Relaxed structures from a DFT study of Ru substituting for Si at the coincidence interface of Si-terminated CoSi2(111) with Ti(0001)

They can include metastable forms and reference structures, such as a clean host or a free molecule. Learned potentials proposed many of the starting structures, and made any amorphous part.

A periodic cell (Co35RuSi69Ti48), relaxed in r2SCAN with the first 33 atoms held:
153
Lattice="9.3964 3.255 0 -7.5171 6.51 0 0 0 24.5495" pbc="T T T"
Ti -2.582 3.976 19.993
Ti -0.262 5.551 19.993
Ti -2.786 6.772 19.993
Ti 3.938 2.813 20.149
Ti 2.344 4.962 20.149
Ti 5.002 5.268 20.149
Ti 0.181 2.94 20.342
Ti -5.064 4.898 20.342
Ti -0.746 8.461 20.342
Ti 1.876 1.006 20.948
Ti 7.598 4.386 20.948
Ti 1.81 7.652 20.948
Si 1.96 3.298 22.224
Si 5.571 3.313 22.224
Si 3.753 6.433 22.224
Si 0.003 0.008 22.316
Si -1.723 3.297 22.284
Si -3.803 6.368 22.284
Si -0.104 6.634 22.284
Co 3.776 2.086 22.809
Co -1.877 5.433 22.825
Co 1.795 5.466 22.809
Co 5.712 5.491 22.809
Co 0.103 2.148 22.915
Co -5.711 5.361 22.915
Co -0.022 8.79 22.915
Si -3.765 4.341 23.73
Si 0.013 4.343 23.73
Si 3.761 4.348 23.66
Si -1.878 7.614 23.73
Si 1.922 1.044 23.759
Si 7.541 4.407 23.759
Si 1.82 7.592 23.759
Si 3.775 2.188 0.64
Si -1.868 5.456 0.641
Si 1.881 5.455 0.642
Si 5.655 5.465 0.642
Si 0.037 2.202 0.687
Si -5.634 5.435 0.688
Si -0.004 8.728 0.688
Co -3.741 4.374 1.441
Co 0.014 4.38 1.442
Co 3.771 4.371 1.374
Co -1.873 7.623 1.444
Co 1.913 1.112 1.456
Co 7.526 4.394 1.454
Co 1.875 7.615 1.454
Si 0.013 0.037 2.217
Si -1.863 3.305 2.199
Si 1.902 3.296 2.213
Si 5.645 3.295 2.212
Si -3.735 6.541 2.23
Si 0.002 6.544 2.223
Si 3.771 6.539 2.204
Si -3.732 4.41 3.742
Si 0.035 4.41 3.746
Si 3.782 4.402 3.711
Si 7.541 4.408 3.748
Si -1.858 7.669 3.749
Si 1.911 1.146 3.753
Si 1.903 7.66 3.752
Co 0.022 0.071 4.516
Co -1.849 3.328 4.488
Co 1.914 3.319 4.521
Co 5.66 3.332 4.519
Co -3.731 6.578 4.535
Co 0.022 6.583 4.522
Co 3.792 6.574 4.503
Si 0.036 2.241 5.283
Si 3.793 2.241 5.292
Si -5.615 5.496 5.267
Si -1.85 5.506 5.292
Si 1.911 5.497 5.264
Si 5.663 5.497 5.286
Si 0.022 8.754 5.288
Si -1.839 3.357 6.723
Si 0.01 0.105 6.803
Si 1.926 3.345 6.815
Si 5.671 3.362 6.813
Si -3.704 6.615 6.825
Si 0.035 6.597 6.811
Si 3.825 6.621 6.797
Co 0.007 2.276 7.609
Co 3.816 2.269 7.618
Co -1.834 5.503 7.62
Co 5.705 5.545 7.616
Co -5.637 5.558 7.565
Co 1.966 5.553 7.563
Co 0.019 8.747 7.598
Si 3.815 4.45 8.338
Si -3.821 4.521 8.333
Si 0.148 4.498 8.302
Si 1.924 1.201 8.355
Si 7.546 4.329 8.378
Si -1.826 7.683 8.428
Si 1.911 7.718 8.383
Ru -1.857 3.366 9.202
Si -5.621 5.586 9.848
Si 1.924 5.567 9.832
Si 0.139 2.207 9.86
Si 3.851 2.295 9.894
Si 5.611 5.504 9.915
Si -1.809 5.656 9.937
Si 0.048 8.83 9.883
Co 0.066 4.448 10.635
Co 1.95 1.2 10.706
Co 3.797 4.491 10.683
Co -3.747 4.579 10.7
Co 1.928 7.798 10.733
Co -1.734 7.722 10.844
Co 7.526 4.466 10.863
Si 1.948 3.4 11.297
Si 3.717 6.644 11.272
Si 0.212 6.458 11.441
Si -3.662 6.78 11.407
Si 0.109 0.196 11.539
Si 5.613 3.423 11.482
Ti -0.555 2.745 12.347
Ti 5.851 6.284 12.583
Ti 0.02 8.589 12.617
Ti -1.864 5.426 12.708
Ti -5.34 5.499 12.764
Ti 2.119 1.751 13.257
Ti 3.783 4.411 13.281
Ti 4.884 1.7 13.438
Ti 1.003 4.528 13.4
Ti 2.118 6.891 13.388
Ti 6.876 4.355 13.578
Ti -0.103 0.292 14.152
Ti -1.908 3.615 14.997
Ti -3.179 6.112 15.137
Ti 4.509 7.234 15.059
Ti -0.419 6.081 15.197
Ti -0.837 8.706 15.419
Ti 0.601 2.791 15.457
Ti 3.345 2.768 15.575
Ti 2.61 5.397 15.619
Ti 5.482 4.665 15.727
Ti -5.649 6.948 15.717
Ti 1.834 7.989 15.884
Ti 8.398 3.984 16.473
Ti -2.726 7.938 17.41
Ti 0.79 4.703 17.523
Ti -1.952 5.294 17.577
Ti 5.402 6.585 17.584
Ti 0.012 7.446 17.841
Ti 3.704 4.331 17.898
Ti -1.198 2.606 18.036
Ti -4.666 6.07 18.01
Ti 1.771 2.126 18.113
Ti 6.365 3.669 18.206
Ti 2.702 7.034 18.294
Ti 1.864 9.744 19.001

A periodic cell (Co35RuSi69Ti48), relaxed in r2SCAN with the first 33 atoms held:
153
Lattice="9.3964 3.255 0 -7.5171 6.51 0 0 0 24.5495" pbc="T T T"
Ti -2.582 3.976 19.993
Ti -0.262 5.551 19.993
Ti -2.786 6.772 19.993
Ti 3.938 2.813 20.149
Ti 2.344 4.962 20.149
Ti 5.002 5.268 20.149
Ti 0.181 2.94 20.342
Ti -5.064 4.898 20.342
Ti -0.746 8.461 20.342
Ti 1.876 1.006 20.948
Ti 7.598 4.386 20.948
Ti 1.81 7.652 20.948
Si 1.96 3.298 22.224
Si 5.571 3.313 22.224
Si 3.753 6.433 22.224
Si 0.003 0.008 22.316
Si -1.723 3.297 22.284
Si -3.803 6.368 22.284
Si -0.104 6.634 22.284
Co 3.776 2.086 22.809
Co -1.877 5.433 22.825
Co 1.795 5.466 22.809
Co 5.712 5.491 22.809
Co 0.103 2.148 22.915
Co -5.711 5.361 22.915
Co -0.022 8.79 22.915
Si -3.765 4.341 23.73
Si 0.013 4.343 23.73
Si 3.761 4.348 23.66
Si -1.878 7.614 23.73
Si 1.922 1.044 23.759
Si 7.541 4.407 23.759
Si 1.82 7.592 23.759
Si 3.767 2.167 0.645
Si -1.876 5.433 0.643
Si 1.869 5.434 0.64
Si 5.647 5.444 0.641
Si 0.026 2.182 0.688
Si -5.643 5.411 0.687
Si -0.011 8.709 0.687
Co -3.75 4.346 1.441
Co 3.759 4.349 1.374
Co 0 4.354 1.442
Co -1.88 7.6 1.443
Co 1.902 1.085 1.455
Co 7.514 4.371 1.454
Co 1.864 7.588 1.454
Si 0.001 0.008 2.216
Si -1.876 3.277 2.225
Si 1.888 3.266 2.207
Si 5.632 3.269 2.207
Si -3.746 6.509 2.221
Si -0.011 6.513 2.224
Si 3.76 6.509 2.204
Si -3.754 4.348 3.747
Si 3.761 4.349 3.712
Si 0.012 4.353 3.748
Si -1.881 7.611 3.749
Si 1.887 1.092 3.755
Si 7.521 4.356 3.752
Si 1.875 7.606 3.752
Co 0.004 0.011 4.513
Co -1.867 3.27 4.521
Co 1.894 3.259 4.509
Co 5.635 3.273 4.509
Co -3.754 6.517 4.52
Co -0.003 6.526 4.521
Co 3.755 6.513 4.502
Si 0.005 2.178 5.28
Si 3.767 2.176 5.309
Si -5.638 5.429 5.278
Si -1.873 5.434 5.293
Si 1.878 5.432 5.275
Si 5.642 5.445 5.272
Si 0 8.695 5.281
Si -0.006 0.005 6.807
Si -1.865 3.275 6.816
Si 1.892 3.257 6.797
Si 5.643 3.279 6.798
Si -3.756 6.513 6.803
Si -0.002 6.52 6.815
Si 3.749 6.527 6.801
Co 0.018 2.178 7.587
Co 3.781 2.159 7.635
Co -5.636 5.435 7.582
Co -1.88 5.444 7.606
Co 1.866 5.422 7.587
Co 5.643 5.464 7.581
Co -0.014 8.692 7.588
Si 3.768 4.36 8.298
Si 1.876 1.088 8.388
Si -0.017 4.333 8.388
Si -3.76 4.381 8.39
Si 7.51 4.354 8.357
Si 1.881 7.605 8.362
Si -1.844 7.586 8.452
Si -0.057 2.146 9.841
Si -5.664 5.446 9.837
Si 1.848 5.451 9.841
Si 5.634 5.507 9.838
Si 0.059 8.681 9.841
Si -1.852 5.414 9.871
Ru 3.796 2.173 9.964
Co 3.755 4.416 10.583
Co 1.797 1.099 10.718
Co 7.482 4.324 10.692
Co 1.915 7.623 10.718
Co -0.066 4.259 10.754
Co -3.779 4.473 10.763
Co -1.697 7.53 10.812
Si 1.908 3.315 11.327
Si 5.602 3.292 11.321
Si 3.768 6.481 11.331
Si -0.025 0.024 11.412
Si -2.081 3.212 11.383
Si 0.188 6.343 11.431
Si -3.688 6.694 11.423
Ti -0.143 2.339 12.623
Ti -5.474 5.451 12.599
Ti -0.048 8.497 12.605
Ti -1.84 5.403 12.739
Ti 3.762 4.359 13.214
Ti 2.301 1.632 13.328
Ti 4.926 1.776 13.361
Ti 6.844 4.424 13.355
Ti 0.963 4.603 13.435
Ti 5.436 6.658 13.406
Ti 2.125 6.95 13.378
Ti 0 0 14.13
Ti -1.866 3.823 15.193
Ti -3.273 6.239 15.152
Ti -0.468 6.245 15.185
Ti 6.561 2.322 15.425
Ti 0.607 2.918 15.445
Ti 4.119 7.786 15.438
Ti 3.293 2.812 15.529
Ti 5.311 4.71 15.549
Ti 2.671 5.511 15.565
Ti 1.611 0.62 16.048
Ti 8.051 4.351 16.047
Ti 1.619 8.098 16.081
Ti -3.719 3.325 17.464
Ti 0.862 4.88 17.462
Ti -2.774 8.082 17.455
Ti -1.875 5.439 17.627
Ti 3.765 4.336 17.903
Ti -1.053 2.737 17.982
Ti -4.621 6.059 17.968
Ti 0.049 7.492 17.979
Ti 1.915 2.233 18.188
Ti 6.519 3.795 18.194
Ti 2.867 7.003 18.192
Ti 0.004 0.009 18.873

A periodic cell (Co35RuSi69Ti48), relaxed in r2SCAN with the first 33 atoms held:
153
Lattice="9.3964 3.255 0 -7.5171 6.51 0 0 0 24.5495" pbc="T T T"
Ti -2.582 3.976 19.993
Ti -0.262 5.551 19.993
Ti -2.786 6.772 19.993
Ti 3.938 2.813 20.149
Ti 2.344 4.962 20.149
Ti 5.002 5.268 20.149
Ti 0.181 2.94 20.342
Ti -5.064 4.898 20.342
Ti -0.746 8.461 20.342
Ti 1.876 1.006 20.948
Ti 7.598 4.386 20.948
Ti 1.81 7.652 20.948
Si 1.96 3.298 22.224
Si 5.571 3.313 22.224
Si 3.753 6.433 22.224
Si 0.003 0.008 22.316
Si -1.723 3.297 22.284
Si -3.803 6.368 22.284
Si -0.104 6.634 22.284
Co 3.776 2.086 22.809
Co -1.877 5.433 22.825
Co 1.795 5.466 22.809
Co 5.712 5.491 22.809
Co 0.103 2.148 22.915
Co -5.711 5.361 22.915
Co -0.022 8.79 22.915
Si -3.765 4.341 23.73
Si 0.013 4.343 23.73
Si 3.761 4.348 23.66
Si -1.878 7.614 23.73
Si 1.922 1.044 23.759
Si 7.541 4.407 23.759
Si 1.82 7.592 23.759
Si 3.767 2.167 0.641
Si -1.876 5.433 0.642
Si 1.87 5.434 0.641
Si 5.648 5.443 0.642
Si 0.027 2.183 0.688
Si -5.642 5.41 0.688
Si -0.012 8.706 0.688
Co -3.749 4.344 1.443
Co 3.762 4.348 1.374
Co 0.002 4.355 1.443
Co -1.882 7.598 1.443
Co 1.904 1.085 1.455
Co 7.517 4.369 1.456
Co 1.865 7.588 1.456
Si 0.003 0.007 2.216
Si -1.873 3.275 2.225
Si 1.888 3.265 2.208
Si 5.634 3.267 2.208
Si -3.746 6.507 2.225
Si -0.01 6.513 2.225
Si 3.76 6.509 2.209
Si -3.755 4.344 3.748
Si 3.762 4.349 3.713
Si 0.007 4.352 3.748
Si -1.881 7.606 3.749
Si 1.884 1.089 3.754
Si 7.523 4.354 3.755
Si 1.876 7.605 3.755
Co 0.003 0.008 4.515
Co -1.869 3.264 4.524
Co 1.888 3.26 4.507
Co 5.641 3.27 4.508
Co -3.759 6.511 4.523
Co -0.002 6.524 4.524
Co 3.755 6.515 4.508
Si 0.008 2.176 5.288
Si 3.766 2.176 5.273
Si -5.639 5.428 5.289
Si -1.877 5.433 5.287
Si 1.878 5.427 5.274
Si 5.638 5.437 5.274
Si 0.001 8.692 5.289
Si 0.002 0.01 6.809
Si 1.885 3.242 6.809
Si -1.869 3.27 6.819
Si 5.658 3.279 6.81
Si -3.757 6.51 6.819
Si -0.007 6.524 6.819
Si 3.739 6.527 6.81
Co -0.001 2.166 7.601
Co 3.791 2.165 7.577
Co -5.647 5.442 7.602
Co -1.879 5.434 7.594
Co 1.854 5.414 7.577
Co 5.636 5.467 7.577
Co 0.015 8.693 7.602
Si 3.76 4.348 8.28
Si 1.898 1.111 8.372
Si -0.02 4.321 8.394
Si -3.771 4.38 8.396
Si 7.495 4.355 8.372
Si -1.843 7.6 8.395
Si 1.887 7.579 8.373
Si 3.801 2.175 9.834
Si 1.857 5.401 9.834
Si 5.623 5.471 9.835
Si -0.018 2.101 9.871
Si -1.878 5.434 9.853
Si -5.694 5.489 9.872
Si 0.079 8.711 9.871
Co 3.76 4.349 10.575
Co 1.921 1.161 10.72
Co -0.095 4.247 10.75
Co 7.44 4.349 10.721
Co 1.92 7.535 10.721
Co -3.796 4.483 10.752
Co -1.742 7.571 10.751
Si 1.924 3.33 11.321
Si 5.56 3.268 11.324
Si 3.796 6.449 11.324
Si -2.119 3.235 11.367
Si 0.147 6.325 11.366
Si -3.662 6.743 11.369
Ru 0.001 0.009 11.663
Ti -0.173 2.43 12.612
Ti -5.331 5.461 12.614
Ti -0.128 8.412 12.612
Ti -1.876 5.434 12.739
Ti 3.761 4.349 13.203
Ti 2.238 1.654 13.347
Ti 6.858 4.379 13.347
Ti 2.185 7.017 13.348
Ti 4.902 1.747 13.435
Ti 0.938 4.66 13.431
Ti 5.443 6.639 13.433
Ti 0.002 0.01 14.033
Ti -1.841 3.83 15.192
Ti -3.281 6.205 15.193
Ti -0.503 6.266 15.191
Ti 6.556 2.345 15.476
Ti 3.297 2.828 15.543
Ti 0.629 2.93 15.474
Ti 5.313 4.709 15.543
Ti 2.675 5.515 15.542
Ti 4.101 7.772 15.476
Ti 1.66 0.629 16.009
Ti 8.037 4.388 16.012
Ti 1.592 8.035 16.013
Ti -3.705 3.324 17.459
Ti 0.865 4.904 17.458
Ti -2.79 8.072 17.459
Ti -1.875 5.433 17.655
Ti 3.76 4.348 17.906
Ti -1.051 2.738 17.986
Ti -4.624 6.063 17.984
Ti 0.045 7.498 17.986
Ti 1.906 2.242 18.184
Ti 6.511 3.793 18.181
Ti 2.867 7.008 18.182
Ti 0.002 0.009 18.842

A periodic cell (Co35RuSi69Ti48), relaxed in r2SCAN with the first 33 atoms held:
153
Lattice="9.3964 3.255 0 -7.5171 6.51 0 0 0 24.5495" pbc="T T T"
Ti -2.582 3.976 19.993
Ti -0.262 5.551 19.993
Ti -2.786 6.772 19.993
Ti 3.938 2.813 20.149
Ti 2.344 4.962 20.149
Ti 5.002 5.268 20.149
Ti 0.181 2.94 20.342
Ti -5.064 4.898 20.342
Ti -0.746 8.461 20.342
Ti 1.876 1.006 20.948
Ti 7.598 4.386 20.948
Ti 1.81 7.652 20.948
Si 1.96 3.298 22.224
Si 5.571 3.313 22.224
Si 3.753 6.433 22.224
Si 0.003 0.008 22.316
Si -1.723 3.297 22.284
Si -3.803 6.368 22.284
Si -0.104 6.634 22.284
Co 3.776 2.086 22.809
Co -1.877 5.433 22.825
Co 1.795 5.466 22.809
Co 5.712 5.491 22.809
Co 0.103 2.148 22.915
Co -5.711 5.361 22.915
Co -0.022 8.79 22.915
Si -3.765 4.341 23.73
Si 0.013 4.343 23.73
Si 3.761 4.348 23.66
Si -1.878 7.614 23.73
Si 1.922 1.044 23.759
Si 7.541 4.407 23.759
Si 1.82 7.592 23.759
Si 3.767 2.166 0.638
Si -1.877 5.434 0.638
Si 1.869 5.436 0.638
Si 5.65 5.444 0.639
Si 0.025 2.182 0.685
Si -5.644 5.411 0.685
Si -0.012 8.709 0.685
Co 1.902 1.083 1.449
Co -3.748 4.346 1.44
Co 3.762 4.349 1.367
Co -0.001 4.356 1.435
Co -1.882 7.599 1.439
Co 7.516 4.371 1.455
Co 1.863 7.59 1.452
Si 0.001 0.008 2.219
Si -1.875 3.276 2.225
Si 1.888 3.266 2.185
Si 5.632 3.267 2.2
Si -3.746 6.51 2.22
Si -0.011 6.513 2.216
Si 3.76 6.51 2.194
Si 1.882 1.082 3.74
Si -3.748 4.343 3.743
Si 3.756 4.345 3.697
Si 0.001 4.358 3.73
Si -1.882 7.606 3.74
Si 1.873 7.613 3.746
Si 7.521 4.355 3.75
Co 0 0.018 4.524
Co -1.855 3.264 4.529
Co 1.873 3.252 4.472
Co 5.634 3.27 4.501
Co -3.76 6.513 4.52
Co -0.005 6.524 4.515
Co 3.753 6.512 4.486
Si 5.641 5.439 5.249
Si 0 2.169 5.322
Si 3.772 2.17 5.271
Si -5.641 5.427 5.266
Si -1.878 5.437 5.279
Si 1.875 5.439 5.257
Si -0.002 8.691 5.266
Si 1.906 3.267 6.68
Si -0.012 0.014 6.814
Si -1.846 3.278 6.814
Si 5.656 3.275 6.796
Si -3.772 6.528 6.811
Si -0.002 6.513 6.806
Si 3.745 6.518 6.776
Co 5.665 5.49 7.548
Co 0.015 2.175 7.642
Co 3.776 2.176 7.595
Co -5.647 5.402 7.568
Co 1.864 5.426 7.57
Co -1.905 5.457 7.588
Co -0.011 8.673 7.569
Si 3.86 4.409 8.233
Si 7.513 4.341 8.323
Si 1.862 0.988 8.365
Si -3.767 4.391 8.389
Si -0.116 4.366 8.384
Si -1.85 7.596 8.396
Si 1.876 7.603 8.35
Ru 1.925 3.293 9.105
Si 5.685 5.501 9.813
Si 0.051 8.708 9.831
Si 3.931 2.115 9.902
Si -1.86 5.449 9.879
Si -5.635 5.487 9.859
Si 1.908 5.563 9.867
Co 3.84 4.375 10.544
Co 7.575 4.375 10.645
Co 1.894 1.157 10.711
Co 1.924 7.645 10.726
Co -0.032 4.259 10.753
Co -3.778 4.495 10.765
Co -1.732 7.563 10.816
Si -2.073 3.243 11.337
Si 5.668 3.33 11.307
Si 3.817 6.487 11.305
Si 0.037 0.051 11.39
Si 0.181 6.331 11.437
Si 2.032 3.351 11.509
Si -3.722 6.706 11.456
Ti -0.092 2.362 12.467
Ti -0.008 8.529 12.588
Ti -1.841 5.397 12.75
Ti -5.537 5.474 12.683
Ti 3.861 4.362 13.23
Ti 2.138 6.871 13.283
Ti 2.305 1.62 13.385
Ti 4.926 1.734 13.395
Ti -3.937 3.423 13.387
Ti 6.907 4.513 13.354
Ti 0.99 4.578 13.54
Ti -0.177 0.209 14.189
Ti -1.839 3.655 15.172
Ti -3.24 6.117 15.171
Ti -0.508 6.116 15.261
Ti 4.121 7.723 15.442
Ti -0.903 8.757 15.392
Ti 0.648 2.812 15.469
Ti 3.386 2.83 15.594
Ti 5.504 4.7 15.556
Ti 2.791 5.458 15.553
Ti 1.582 7.866 15.843
Ti -5.725 7.083 15.933
Ti 8.363 4.008 16.461
Ti -2.744 7.999 17.439
Ti -3.786 3.31 17.488
Ti 0.899 4.848 17.455
Ti -1.915 5.375 17.661
Ti 3.765 4.419 17.898
Ti 0.013 7.501 17.948
Ti -1.099 2.705 18.006
Ti -4.627 6.081 18.023
Ti 1.853 2.204 18.172
Ti 6.415 3.75 18.166
Ti 2.788 7.046 18.207
Ti -7.487 6.516 18.996

A periodic cell (Co35RuSi69Ti48), relaxed in r2SCAN with the first 33 atoms held:
153
Lattice="9.3964 3.255 0 -7.5171 6.51 0 0 0 24.5495" pbc="T T T"
Ti -2.582 3.976 19.993
Ti -0.262 5.551 19.993
Ti -2.786 6.772 19.993
Ti 3.938 2.813 20.149
Ti 2.344 4.962 20.149
Ti 5.002 5.268 20.149
Ti 0.181 2.94 20.342
Ti -5.064 4.898 20.342
Ti -0.746 8.461 20.342
Ti 1.876 1.006 20.948
Ti 7.598 4.386 20.948
Ti 1.81 7.652 20.948
Si 1.96 3.298 22.224
Si 5.571 3.313 22.224
Si 3.753 6.433 22.224
Si 0.003 0.008 22.316
Si -1.723 3.297 22.284
Si -3.803 6.368 22.284
Si -0.104 6.634 22.284
Co 3.776 2.086 22.809
Co -1.877 5.433 22.825
Co 1.795 5.466 22.809
Co 5.712 5.491 22.809
Co 0.103 2.148 22.915
Co -5.711 5.361 22.915
Co -0.022 8.79 22.915
Si -3.765 4.341 23.73
Si 0.013 4.343 23.73
Si 3.761 4.348 23.66
Si -1.878 7.614 23.73
Si 1.922 1.044 23.759
Si 7.541 4.407 23.759
Si 1.82 7.592 23.759
Si 3.765 2.166 0.639
Si -1.88 5.432 0.64
Si 1.867 5.433 0.639
Si 5.645 5.442 0.639
Si 0.025 2.18 0.686
Si -5.647 5.41 0.686
Si -0.015 8.704 0.686
Co -3.756 4.346 1.437
Co 3.758 4.346 1.371
Co -0.001 4.354 1.437
Co 7.513 4.366 1.449
Co -1.885 7.598 1.442
Co 1.901 1.084 1.454
Co 1.86 7.586 1.454
Si -0.001 0.006 2.211
Si -1.881 3.274 2.208
Si 1.885 3.266 2.203
Si 5.629 3.267 2.202
Si -3.749 6.507 2.23
Si -0.015 6.511 2.227
Si 3.756 6.507 2.203
Si 1.89 1.084 3.749
Si -3.767 4.346 3.734
Si 0.004 4.35 3.734
Si 3.752 4.347 3.707
Si 7.513 4.36 3.741
Si -1.887 7.604 3.746
Si 1.863 7.599 3.751
Co -0.003 0.015 4.503
Co -1.88 3.282 4.497
Co 1.879 3.258 4.505
Co 5.632 3.269 4.503
Co -3.751 6.501 4.537
Co -0.021 6.506 4.53
Co 3.75 6.513 4.502
Si 0.005 2.176 5.279
Si 3.756 2.173 5.263
Si -5.646 5.428 5.269
Si -1.885 5.439 5.344
Si 1.874 5.426 5.267
Si 5.621 5.431 5.273
Si -0.006 8.686 5.252
Si -1.897 3.256 6.702
Si -0.005 0.021 6.79
Si 1.858 3.254 6.804
Si 5.623 3.255 6.798
Si -3.746 6.517 6.824
Si -0.019 6.491 6.817
Si 3.764 6.526 6.799
Co 0.009 8.655 7.543
Co -0.027 2.185 7.602
Co 3.74 2.176 7.568
Co 1.889 5.439 7.571
Co 5.623 5.437 7.596
Co -5.662 5.455 7.57
Co -1.887 5.422 7.685
Si 7.501 4.21 8.328
Si 3.752 4.338 8.292
Si -1.878 7.608 8.329
Si 1.858 1.1 8.36
Si -3.844 4.438 8.388
Si 0.063 4.414 8.393
Si 1.898 7.599 8.353
Ru -1.91 3.189 9.123
Si 3.764 2.115 9.823
Si 1.879 5.403 9.839
Si 0.055 8.625 9.809
Si 0.055 2.062 9.913
Si 5.543 5.361 9.92
Si -5.623 5.451 9.853
Co 3.713 4.293 10.632
Co 1.866 1.085 10.745
Co 7.494 4.262 10.716
Co -1.771 7.477 10.656
Co 1.954 7.581 10.704
Co -0.118 4.239 10.778
Co -3.707 4.472 10.775
Si 5.548 3.176 11.271
Si 1.83 3.287 11.295
Si 0.17 6.318 11.322
Si 3.845 6.479 11.327
Si -3.677 6.729 11.43
Si 1.857 9.724 11.45
Si -2.037 3.195 11.616
Ti -0.144 8.409 12.509
Ti -5.428 5.486 12.622
Ti -0.069 2.166 12.814
Ti -1.84 5.521 12.768
Ti 3.757 4.414 13.211
Ti 2.423 1.694 13.254
Ti 6.784 4.376 13.279
Ti 2.114 6.955 13.29
Ti 0.914 4.639 13.389
Ti 4.957 1.815 13.507
Ti -3.885 3.406 13.49
Ti 1.807 9.429 14.185
Ti -1.715 3.928 15.171
Ti -0.303 6.379 15.155
Ti -3.117 6.293 15.275
Ti -5.209 4.618 15.431
Ti 6.635 2.41 15.482
Ti 3.308 2.941 15.534
Ti 0.704 2.994 15.502
Ti 2.613 5.689 15.536
Ti 5.278 4.761 15.594
Ti 1.821 0.697 15.811
Ti -1.382 1.291 15.847
Ti 1.764 8.52 16.472
Ti -3.62 3.397 17.417
Ti 0.944 4.875 17.495
Ti -2.751 8.148 17.477
Ti -1.777 5.428 17.668
Ti 3.697 4.307 17.889
Ti -4.596 6.029 17.946
Ti -1.037 2.718 18.011
Ti 0.109 7.482 18.017
Ti 1.921 2.155 18.2
Ti 6.594 3.769 18.158
Ti 2.986 6.942 18.157
Ti -0.002 0.031 18.994

A periodic cell (Co35RuSi69Ti48), relaxed in r2SCAN with the first 33 atoms held:
153
Lattice="9.3964 3.255 0 -7.5171 6.51 0 0 0 24.5495" pbc="T T T"
Ti -2.582 3.976 19.993
Ti -0.262 5.551 19.993
Ti -2.786 6.772 19.993
Ti 3.938 2.813 20.149
Ti 2.344 4.962 20.149
Ti 5.002 5.268 20.149
Ti 0.181 2.94 20.342
Ti -5.064 4.898 20.342
Ti -0.746 8.461 20.342
Ti 1.876 1.006 20.948
Ti 7.598 4.386 20.948
Ti 1.81 7.652 20.948
Si 1.96 3.298 22.224
Si 5.571 3.313 22.224
Si 3.753 6.433 22.224
Si 0.003 0.008 22.316
Si -1.723 3.297 22.284
Si -3.803 6.368 22.284
Si -0.104 6.634 22.284
Co 3.776 2.086 22.809
Co -1.877 5.433 22.825
Co 1.795 5.466 22.809
Co 5.712 5.491 22.809
Co 0.103 2.148 22.915
Co -5.711 5.361 22.915
Co -0.022 8.79 22.915
Si -3.765 4.341 23.73
Si 0.013 4.343 23.73
Si 3.761 4.348 23.66
Si -1.878 7.614 23.73
Si 1.922 1.044 23.759
Si 7.541 4.407 23.759
Si 1.82 7.592 23.759
Si 3.774 2.166 0.639
Si -1.868 5.432 0.641
Si 1.877 5.434 0.639
Si 5.654 5.442 0.64
Si 0.035 2.181 0.686
Si -5.635 5.412 0.687
Si -0.004 8.706 0.687
Co -3.742 4.344 1.441
Co 3.768 4.347 1.372
Co 0.011 4.353 1.441
Co -1.873 7.597 1.439
Co 1.912 1.086 1.454
Co 7.524 4.369 1.452
Co 1.874 7.589 1.453
Si 0.013 0.007 2.215
Si -1.864 3.275 2.22
Si 1.898 3.266 2.208
Si 5.643 3.266 2.201
Si -3.736 6.507 2.221
Si 0 6.512 2.221
Si 3.769 6.508 2.203
Si -3.736 4.343 3.745
Si 3.779 4.347 3.708
Si 0.026 4.351 3.744
Si 7.543 4.353 3.749
Si -1.862 7.604 3.743
Si 1.894 7.605 3.749
Si 1.904 1.091 3.751
Co 0.024 0.009 4.512
Co -1.847 3.264 4.517
Co 1.906 3.263 4.508
Co 5.66 3.268 4.498
Co -3.737 6.509 4.517
Co 0.018 6.521 4.518
Co 3.774 6.511 4.5
Si 0.03 2.176 5.285
Si 3.786 2.174 5.262
Si -5.618 5.425 5.272
Si -1.856 5.431 5.284
Si 1.898 5.429 5.274
Si 5.661 5.435 5.261
Si 0.021 8.691 5.272
Si -1.824 3.274 6.808
Si 1.908 3.255 6.807
Si 5.677 3.278 6.797
Si -7.484 6.52 6.807
Si -3.727 6.508 6.809
Si 0.02 6.519 6.81
Si 3.78 6.513 6.798
Co 0.039 2.175 7.601
Co 3.803 2.167 7.564
Co -5.607 5.422 7.575
Co -1.848 5.43 7.595
Co 1.885 5.424 7.587
Co 5.693 5.466 7.563
Co 0.031 8.693 7.575
Si 3.808 4.359 8.249
Si 1.91 1.081 8.358
Si 0.007 4.329 8.402
Si -3.731 4.37 8.391
Si 7.549 4.352 8.375
Si -1.833 7.594 8.366
Si 1.914 7.597 8.361
Si 3.794 2.15 9.823
Si -5.619 5.436 9.83
Si 5.686 5.479 9.826
Si 0.063 8.684 9.809
Si 0.027 2.163 9.893
Si -1.858 5.417 9.857
Si 1.868 5.415 9.854
Co 3.811 4.371 10.506
Co 1.892 1.05 10.696
Co 7.543 4.315 10.72
Co -1.769 7.57 10.711
Co 1.936 7.611 10.703
Co -0.085 4.269 10.8
Co -3.749 4.452 10.773
Si 5.586 3.279 11.217
Si 0.139 6.387 11.339
Si 3.818 6.465 11.31
Si -2.062 3.203 11.421
Si -7.489 6.514 11.432
Si -3.676 6.693 11.388
Ru 1.998 3.293 11.473
Ti -0.109 8.537 12.487
Ti -5.434 5.455 12.623
Ti -1.852 5.48 12.725
Ti -0.361 2.176 12.903
Ti 3.652 4.44 13.214
Ti 2.184 1.743 13.3
Ti 4.836 1.85 13.329
Ti 6.58 4.351 13.319
Ti 2.063 6.911 13.298
Ti -3.9 3.426 13.431
Ti 0.845 4.545 13.36
Ti 1.801 9.383 14.199
Ti -0.347 6.342 15.149
Ti -1.783 3.912 15.176
Ti -3.199 6.29 15.195
Ti 6.531 2.37 15.411
Ti 4.117 7.825 15.439
Ti 3.276 2.903 15.521
Ti 0.642 2.994 15.55
Ti 5.199 4.783 15.593
Ti 2.499 5.658 15.576
Ti -1.457 1.262 15.808
Ti 1.736 0.682 15.865
Ti 1.677 8.507 16.462
Ti -3.666 3.379 17.448
Ti 0.891 4.851 17.537
Ti -2.792 8.11 17.467
Ti -1.819 5.429 17.645
Ti 3.68 4.3 17.889
Ti -4.614 6.009 17.92
Ti -1.066 2.677 18.012
Ti 0.07 7.464 18.001
Ti 6.553 3.745 18.136
Ti 1.909 2.142 18.217
Ti 2.946 6.96 18.157
Ti -0.022 0.021 18.989
